Calculated properties

At the DFT (r2SCAN) level, monoclinic Hf4Lu2O11 (space group #8) shows a volume per atom of 12 A^3/atom.
At the r²SCANh level, orthorhombic TiLi3KO4 (space group #42) shows a volume per atom of 12 A^3/atom.
According to r²SCAN+U, NaLaCrRuO6 (space group P21) has a volume per atom of 11 A^3/atom.
At the DFT (r2SCAN) level, MnBe4Zn (space group F-43m) shows a volume per atom of 10 A^3/atom.